DFT results

CH3Br [P21/c]
functional: rVV10
remark: doubtful
hole effective mass (harmonic mean over directions): 2.976 mₑ

AlB5N4P2 [R3], under biaxial strain of -0.5% in the (0001) plane
functional: r2SCAN meta-GGA
hole effective mass (harmonic mean over directions): 0.789 mₑ
strain energy per atom: 1.026 meV per atom
average in-plane stress (tensile positive): -3.433 GPa

Pb5S3SnTe3 [P3m1], -1.2% [0001] uniaxial strain
functional: GLLB-SC
hole effective mass (harmonic mean over directions): 0.184 mₑ

Al3As3InSb [P3m1]
functional: DFT (PBEsol)
hole effective mass (harmonic mean over directions): 0.193 mₑ
G_Hill: 31.29 GPa
VRH Young's modulus: 80.35 GPa
elastic stiffness constant C11: 107.3 GPa
elastic stiffness constant C12: 43.09 GPa